Simulation summary

crystal & system & functional & remark & result \\
\hline
isolated system of one neutral bromine atom and one neutral tin atom & b = 0 trajectory on the lowest electronic state found, as a function of relative translational energy & scalar-relativistic PBE0 & not checked against measurements & distance of closest approach (at 1 eV) 1.916 Å; distance of closest approach (at 3 eV) 1.842 Å; distance of closest approach (at 10 eV) 1.678 Å; distance of closest approach (at 30 eV) 1.455 Å; distance of closest approach (at 100 eV) 1.165 Å; distance of closest approach (at 300 eV) 0.917 Å \\
a-WO3 with 4.1 OH/nm² (W native oxide model) & reaction Hacac → acac* + H* (by O-H scission; Hacac = acetylacetone (enol)), in-plane cell area 1.46 nm² & ωB97M-V//r²SCAN+rVV10 & r2SCAN+rVV10 missed its lab check on barriers; from a constrained structure, not a true saddle; one patch of a glass that a learned potential made & activation barrier (from the adsorbed state) 0.91 eV; transition-state energy (relative to the separated reactants) -0.19 eV \\
gaseous [V(NCO)4]2 & - & PBE0-D3(BJ) & a ground state's spin is unsure & dipole moment 0.01 D; HOMO energy -8.19 eV; calculated HOMO-LUMO gap 3.36 eV; zero-point energy 288.4 kJ/mol; standard entropy at 298 K 813 J/(mol K); harmonic wavenumber of the strongest infrared band 2313 cm-1 \\
surface reaction Ta(NH)Br5(a) → Ta(NH)Br4(a) + Br(a) on the N termination of ε-TaN(10-11) & - & harmonic transition-state theory on optB88-vdW//rev-vdW-DF2 & the same calculation in rev-vdW-DF2 missed its lab check on barriers & log10 of the forward rate constant in s⁻¹ (200 °C) 12.1; log10 of the forward rate constant in s⁻¹ (300 °C) 12.1; log10 of the forward rate constant in s⁻¹ (400 °C) 12.2; log10 of the backward rate constant in s⁻¹ (300 °C, per site at unit coverages) -14.1 \\
CH3C(CH3)NCCH on Co/Si-terminated CoSi(100) & - & rev-vdW-DF2 & this method missed its lab check & adsorption energy (negative if bound) -2.64 eV; formation energy (against CH4(g), NH3(g) and H2(g)) 5.27 eV \\
clean AlN(10-10) slab & C atom (bonded to 3 H and Al; one of 2 alike) of intact adsorbed AlMe3, surface concentration Γ = 1.08 nm⁻² & HSE06 ΔSCF on r²SCAN+rVV10 geometries & its lab check passed, but had no case like this; at best metastable, as a reacted form is lower & core-level C 1s binding energy (from the vacuum level of the adsorbate-free surface, calibrated to one measured line) 287.93 eV \\
initially bare bixbyite Y2O3(111), after adsorbing 6.2 HF per nm² & 1.94 nm² cell & r²SCAN+rVV10 & a rebuilt layer, which a real surface needn't reach; from a provisional projection & mean ICOHP of the intact back bonds to Y before the modification (surface O bonded to 1 H of the added atoms) -4.43 eV; mean ICOHP of the intact back bonds to Y after the modification (surface O bonded to 1 H of the added atoms) -2.53 eV \\
GaAs (gallium arsenide) & Cu_Ga, defect charge of -2 & r²SCAN & such values missed their lab check; one k-point can split like atoms by about 0.3 eV & initial-state As 3d binding-energy shift from the perfect crystal (mean over 4 atoms 2.4 Å from the defect's centre) -0.92 eV \\
the gas-phase dissociative ionization e⁻ + WF2Cl → WFCl + F⁺ + 2 e⁻ & - & PBE0-D3(BJ)//ωB97X-D3(BJ) & not checked against measurements; a ground state's spin is unsure & thermochemical threshold energy at 0 K 23.10 eV \\
L12 Zr3Al & r2SCAN lattice parameters and atomic positions & LAK + Boltzmann transport with a constant mean free path & not checked against measurements & transverse orbital magnetoresistance Δρ/ρ (averaged over three axes, with field times mean free path at 100 T nm) 1.4 %; transverse orbital magnetoresistance Δρ/ρ (averaged over three axes, with field times mean free path at 1000 T nm) 35 %; longitudinal orbital magnetoresistance Δρ/ρ (averaged over three axes, with field times mean free path at 100 T nm) 0.79 %; longitudinal orbital magnetoresistance Δρ/ρ (averaged over three axes, with field times mean free path at 1000 T nm) 12 % \\
isolated system of one neutral chromium atom and one neutral ruthenium atom & lowest-lying electronic state obtained & scalar-relativistic r²SCAN & - & energy of the next electron configuration found above the lowest (2 Å apart) 0.02 eV \\
wurtzite ZnO with In on 4.17% of the cation sites and compensating vacancies on 2.08% of the cation sites & stress-free, one quasi-random Zn45In2O48 cell & r²SCAN+rVV10 & - & density 5.777 g/cm³; effective polar phonon frequency (perpendicular to c) 396 cm-1; effective polar phonon frequency (along c) 337 cm-1 \\